Calculated properties

According to HSE06 hybrid DFT, Li2MgCoCl6 in R3 has a computed energy gap of 4.42 eV.
At the r2SCAN+U level, BaO8P2V in P-1, no. 2 shows an elastic modulus c44 of 40.6 GPa, an elastic modulus c55 of 31.7 GPa, an elastic modulus c66 of 56.6 GPa, an elastic modulus c14 of -8.7 GPa, an elastic modulus c15 of 0.2 GPa and an elastic modulus c16 of 1.7 GPa.